Computed values

With GGA-PBEsol, we obtain for a neutral platinum vacancy in trigonal Al3Pt2Y (P-3m1) (54-atom supercell) (remark: doubtful) a DOS near EF (about ±0.4 eV) of 0.388 states/eV per atom. Calculations on a boron-for-nitrogen substitution (site 2 of 2) in hexagonal AuTi4N3 (P63/mmc) (16.7% B substitution) with HSE12s yield a DOS near EF (about ±0.4 eV) of 0.348 states/eV per atom. With BEEF-vdW, we obtain for a germanium-for-tungsten substitution in 2H-tungsten diselenide (P63/mmc) (on 1 of 18 sublattice sites) a M_tot per cell of 1.991 μB and a maximum local spin moment of 0.207 μB. Calculations on orthorhombic VLaSrO4 (Cmcm) with GGA-PBEsol yield an E_f of -2.97 eV per atom. Calculations on a film, in (110) orientation, of AlCe (thickness of about 9 Å, with substitution of the outermost Ce by La) with rVV10 yield a DOS near EF (about ±0.2 eV) of 2.353 states/eV per atom, a DOS spin polarization near EF of 47.69 % and a maximum local spin moment of 0.710 μB. With GGA-PBEsol, we obtain for the (11-20) surface of SrNbO3 (R-3c) (5.7 Å film) a DOS near EF (about ±0.2 eV) of 0.522 states/eV per atom. Calculations on cubic Mn2NbHf (Fm-3m) with GGA-PBEsol yield an elastic Debye temperature θD of 366.2 K. Calculations on neutral antisite sulfur on the tungsten sublattice (site 1 of 2) in triclinic MoW2TaS8 (P1) (24-atom supercell) with rVV10 yield a DOS near EF (about ±0.4 eV) of 0.197 states/eV per atom. With PBEsol+D3(BJ), we obtain for monoclinic Ge2Si3C3 (Pm) a DOS near EF (about ±0.4 eV) of 0.161 states/eV per atom. Calculations on monoclinic Ta2ZrMgO8 (P2) with HSE06 yield a calculated maximum bandgap in the neighbourhood of the Fermi energy of 5.452 eV and a calculated occupied-unoccupied gap of 5.452 eV. Calculations on Pt4PdS8 (R-3m) with GFN1-xTB (tight binding) yield a DOS near EF (about ±0.4 eV) of 0.251 states/eV per atom. With HSE06, we obtain for a nickel-for-aluminum substitution in γ-titanium aluminide (P4/mmm) (on 1 of 16 sublattice sites) a DOS near EF (about ±0.4 eV) of 0.620 states/eV per atom. With HSE06, we obtain for triclinic Ni16RhIrTa4 (P-1) (remark: doubtful: the average over energy may be far from the value at the Fermi level itself, and can even change the other way) a DOS near EF (about ±0.4 eV) of 0.577 states/eV per atom. Calculations on neutral antisite gallium on the iodine sublattice (next to 2 Ga, 3 K and 1 Na) in monoclinic GaNaK2I4 (P2/m) (32-atom supercell) with r²SCAN yield a M_tot per cell of 2 μB and a maximum local spin moment of 0.411 μB. With LDA, we obtain for hexagonal CoMn3(0001) surface (P63/mmc) (3.9 Å slab) a work function Φ of 5.30 eV. With r2SCAN+rVV10, we obtain for tetragonal NiTaHf2(110) surface (P4/mmm) (11.0 Å slab) a surface energy γ of 2.26 J/m^2. Calculations on tetragonal CdPt5P (P4/mmm) with PBEsol+SOC yield a DOS near EF (about ±0.4 eV) of 0.476 states/eV per atom. With r²SCAN, we obtain for monoclinic AuCoHf2(010) surface (P21/m) (8.3 Å slab) an average distance from each atom to its closest neighbor of 2.544 angstrom, a slab thickness between the outermost nuclei of 6.395 angstrom and a separation of the closest pair of atoms of 2.465 angstrom. With r2SCAN+SOC, we obtain for TaNb8 (I4/mmm) a DOS near EF (about ±0.4 eV) of 1.358 states/eV per atom. With mBEEF, we obtain for a selenium-for-oxygen substitution in rutile vanadium dioxide (on 1 of 16 sublattice sites) a DOS near EF (about ±0.4 eV) of 0.177 states/eV per atom, a M_tot per cell of 8 μB and a maximum local spin moment of 1.462 μB. Calculations on tetragonal MgK2H4(001) surface (I4/mmm) (6.7 Å slab) with HSE06+BSE yield a binding energy Eb of the lowest-energy direct exciton of 1.224 eV and an energy of the first bright exciton of 2.563 eV. Calculations on a neutral H vacancy in RbGaPH (P3m1) (36-atom cell) with r2SCAN+D3(BJ)-ATM yield a M_tot per cell of 1 μB and a maximum local spin moment of 0.159 μB. Calculations on BaPdSeS (P21/m) with WC yield an E_f of -1.30 eV per atom. With r²SCAN, we obtain for the (10-10) surface of PdZn5 (P-62m) (12.2 Å film) a work function Φ of 4.03 eV.